First-principles data

## LiPtSc6I12 (R-3), (11-20) surface
r²SCAN+rVV10 results
CO adsorption energy with the functional used in this calculation: -0.72 eV
bond length of adsorbed CO: 1.127 angstrom

## V3Tc2 (I4/mmm), (102) surface
r²SCAN results
surface energy γ: 3.51 J/m^2

## cesium hafnium arsenide CsHf2As3 (P-3m1, no. 164)
r²SCAN+rVV10 results
mean atomic volume: 25.2 Å³/atom

## copper nickel selenide CuNi2Se6 (P21/c, no. 14)
r²SCAN results
bulk modulus K: 76 GPa

## Nb2Ga2GeSi(212) (Pm, no. 6)
r²SCAN results
surface energy γ: 1.69 J/m^2

## indium gallium aluminum oxide InGa2AlO6 (Pna21, no. 33)
r²SCAN+rVV10 results
bulk modulus K: 134 GPa

## Ac2C2N (C2/m, no. 12)
r²SCAN results
density: 8.19 g cm⁻³
decomposition energy (negative if stable): 40 meV atom⁻¹
E_coh: 6.04 eV/atom
density of states at the Fermi energy: 0.30 per eV per atom

## NaAlTeS(001) (C2/c, no. 15), against: water
r²SCAN+rVV10 results
semilocal ionisation potential IP = E_vac − EV: 5.58 eV
E_vac − E_CBM (semilocal DFT): 3.02 eV

## BiSc3(BO3)4 (R32, no. 155)
r²SCAN results
electron self-trapping energy: 1.18 eV
self-trapped electron level depth: 2.73 eV
electron self-trapping energy at a metal or metalloid site: 1.18 eV

## tungsten carbide W2C (Pnnm, no. 58)
r²SCAN results
ΔEf: 0.00 eV/atom
measured: W2C (β): formation enthalpy -26 kJ/mol (single crystal)

## Mg2PN3 (P42/mnm), (201) surface
r²SCAN results
surface energy γ: 1.19 J/m^2

## palladium telluride Pd3Te2 (Cmcm, no. 63)
PBEsol results
bulk modulus K: 128 GPa